- Ta$_6$WMo (I4/mmm): r2SCAN formation energy -0.07 eV/atom